Computed values

Ag2KPS4 (I-42m) | r2SCAN+rVV10 | density 3.89 g/cm³ | energy above competing phases -22 meV/atom | cohesive energy 3.48 eV/atom